{"compound": "cubic elemental silicon (Si)", "space_group": "Fd-3m", "system": "Lomer edge dislocation with an As interstitial, Burgers vector 1/2⟨110⟩, line along ⟨110⟩, glide plane (001), core structure: 5/7 ring, one defect per 15.4 Å of line", "method": "r²SCAN", "remark": "not checked against measurements; the crystal between the cell's cores is strongly sheared", "(+3/0) transition level above the bulk valence band maximum for the defect in bulk material [eV]": 0.16, "(0/-1) transition level above the bulk valence band maximum for the defect in bulk material [eV]": 0.51}
{"compound": "cubic germanium (Ge)", "space_group": "Fd-3m", "system": "Ge-site Te impurity at the 30-degree Shockley partial dislocation, Burgers vector 1/6⟨112⟩, line along ⟨110⟩, glide plane (111), core structure: glide set, with its core atoms paired along the line, one defect per 16.1 Å of line", "method": "r²SCAN", "remark": "not checked against measurements", "(+2/+1) transition level above the bulk valence band maximum for the defect in bulk material [eV]": 0.32}
{"compound": "GaP", "space_group": "F-43m", "system": "Cu on Ga's site at the P core of the 30° Shockley partial, Burgers vector 1/6⟨112⟩, line along ⟨110⟩, glide plane (111), core structure: glide set, with its core atoms paired along the line, one defect per 15.4 Å of line", "method": "r²SCAN", "remark": "not checked against measurements", "(+1/0) transition level above the bulk valence band maximum for the defect in bulk material [eV]": 0.02, "(0/-1) transition level above the bulk valence band maximum for the defect in bulk material [eV]": 0.19, "(-1/-2) transition level above the bulk valence band maximum for the defect in bulk material [eV]": 0.63}
{"compound": "SiC", "space_group": "F-43m", "system": "interstitial F at the Si core of the 30° Shockley partial, Burgers vector 1/6⟨112⟩, line along ⟨110⟩, glide plane (111), core structure: glide set, with its core atoms paired along the line, one defect per 12.3 Å of line", "method": "r²SCAN", "remark": "not checked against measurements", "(+1/-1) transition level above the bulk valence band maximum for the defect in bulk material [eV]": 0.71}